At the HSE06 level, triclinic BaSrCu2O3 in #2 shows a volume of 20 Å³ per atom.

According to rigid-ion Morse (force field), trigonal SnSi3O8 in #143 has a volume of 18 Å³ per atom.